AM05 gives TiTa4Mo [F-43m, No. 216] a mean atomic volume of 18 Å^3/atom.